Calculated properties

Sn3Bi2Sb6 (R-3m); r2SCAN+rVV10; 5s orbital population per Sn atom (occupied states): 1.7; band center ε_5s − EF of occupied Sn states: -6.84 eV; 5p orbital population per Sn atom (occupied states): 2.2; band center ε_5p − EF of occupied Sn states: -3.61 eV; 6s orbital population per Bi atom (occupied states): 1.9; band center ε_6s − EF of occupied Bi states: -11.03 eV